Calculated properties

According to PBEsol, In<sub>2</sub>SiGeO<sub>7</sub> in Imma, #74 (remark: doubtful: the cell and its end members may not have kept one structure) has an energy of mixing from In2Si2O7 and In2Ge2O7 in the Fd-3m structure of -1.967 meV/atom.